NaCaPbInSe$_{4}$ (C2/c) / HSE06 / computed least direct gap: 0.89 eV